r2SCAN+rVV10 run on La₆NiOs₂Br₃ (#12) finished: Os quadrupolar coupling constant CQ (absolute value) = 338 MHz, highest ν_NQR(Os) = 169 MHz
r2SCAN run on Sr2Au2Zn3 (C2/m) finished: Au quadrupolar coupling constant CQ (absolute value) = 282 MHz, highest ν_NQR(Au) = 143 MHz
r2SCAN run on Sr₂IrO₃ (#71) finished: Ir quadrupolar coupling constant CQ (absolute value) = 151 MHz, highest ν_NQR(Ir) = 75.4 MHz
r2SCAN run on Ti₂IrZn (#63) finished: Ir quadrupolar coupling constant CQ (absolute value) = 133 MHz, highest ν_NQR(Ir) = 67.7 MHz
r2SCAN+U run on MgNi2IrO6 (R3) finished: Ir quadrupolar coupling constant CQ (absolute value) = 87.4 MHz, highest ν_NQR(Ir) = 43.7 MHz
r2SCAN run on Sc₂IrPd₃Sn₄ (#115) finished: Ir quadrupolar coupling constant CQ (absolute value) = 245 MHz, highest ν_NQR(Ir) = 123 MHz
r2SCAN run on TiPd₄Au (#67) finished: Au quadrupolar coupling constant CQ (absolute value) = 228 MHz, highest ν_NQR(Au) = 119 MHz
r2SCAN run on NiIr (#12) finished: Ir quadrupolar coupling constant CQ (absolute value) = 125 MHz, highest ν_NQR(Ir) = 63.6 MHz
r2SCAN run on BaIrAs₂ (#63) finished: Ir quadrupolar coupling constant CQ (absolute value) = 131 MHz, highest ν_NQR(Ir) = 68.4 MHz
r2SCAN run on La₂HfPt₃Ge₄ (#115) finished: Hf quadrupolar coupling constant CQ (absolute value) = 168 MHz, highest ν_NQR(Hf) = 36.0 MHz
r2SCAN run on Sr₆NiCu (#163) finished: Cu quadrupolar coupling constant CQ (absolute value) = 3.76 MHz, highest ν_NQR(Cu) = 1.88 MHz
r2SCAN run on BaAu₂Ge (#119) finished: Au quadrupolar coupling constant CQ (absolute value) = 626 MHz, highest ν_NQR(Au) = 324 MHz, electric field gradient Vzz at Ge = 0.21 ×10²¹ V/m², Ge quadrupolar coupling constant CQ (absolute value) = 0.998 MHz, highest ν_NQR(Ge) = 0.166 MHz
r2SCAN run on Hf₂IrAu (#123) finished: Ir quadrupolar coupling constant CQ (absolute value) = 157 MHz, highest ν_NQR(Ir) = 78.5 MHz, electric field gradient Vzz at Au = 3.60 ×10²¹ V/m², ηQ(Au) = 0.00, Au quadrupolar coupling constant CQ (absolute value) = 47.6 MHz, highest ν_NQR(Au) = 23.8 MHz
r2SCAN run on CoIrGe (#62) finished: Ir quadrupolar coupling constant CQ (absolute value) = 149 MHz, highest ν_NQR(Ir) = 74.8 MHz
r2SCAN run on VNiIr₂ (#166) finished: Ir quadrupolar coupling constant CQ (absolute value) = 90.8 MHz, highest ν_NQR(Ir) = 46.4 MHz
r2SCAN run on V₂IrPd (#123) finished: Ir quadrupolar coupling constant CQ (absolute value) = 160 MHz, highest ν_NQR(Ir) = 79.9 MHz